Sc3CoRu3In intermetallic (R-3m), (40-41) facet by r2SCAN => surface energy per unit area 2.06 J/m^2
In4AsSe3 (Pm-3m), (100) facet by r2SCAN => surface energy per unit area 0.30 J/m^2
LiHg2Cd4Ga intermetallic (I4/mcm), (001) facet by r2SCAN => surface energy per unit area 0.39 J/m^2
Ta2VRe2 intermetallic (I4mm), (001) facet by r2SCAN => surface energy per unit area 3.51 J/m^2
BaTe2O6 (Cmcm), (130) surface by r2SCAN+rVV10 => surface energy per unit area 0.96 J/m^2
CsK2P (cesium potassium phosphide) (P-3m1), (10-11) facet by r2SCAN+rVV10 => surface energy per unit area 0.29 J/m^2
Co2GaRh3S8 (cobalt gallium rhodium sulfide) (R-3m), (10-14) facet by r2SCAN+rVV10 (remark: may be polar) => surface energy per unit area 1.23 J/m^2
LiBeP (lithium beryllium phosphide) (F-43m), (110) facet by r2SCAN+rVV10 => surface energy per unit area 0.72 J/m^2